{"compound": "gaseous SiH3(OCH2CF3)⁻", "system": "doublet, anion of: (2,2,2-trifluoroethoxy)silane", "method": "ωB97X-D3(BJ)", "remark": "the ion is at best metastable", "θ_max(H–Si–O) [degrees]": 164}
{"compound": "gaseous SiH3(OPh)⁻", "system": "doublet, anion of: (phenoxy)silane", "method": "ωB97X-D3(BJ)", "remark": "the ion is at best metastable", "θ_max(H–Si–O) [degrees]": 165}
{"compound": "gaseous SiH3(OAc)", "system": "name: (acetato)silane", "method": "ωB97X-D3(BJ)", "θ_max(H–Si–O) [degrees]": 156, "θ(O–Si–O) [degrees]": 53}
{"compound": "gaseous SiH3(hfac)", "system": "name: (hexafluoroacetylacetonato)silane", "method": "ωB97X-D3(BJ)", "θ_max(H–Si–O) [degrees]": 178, "θ(O–Si–O) [degrees]": 75}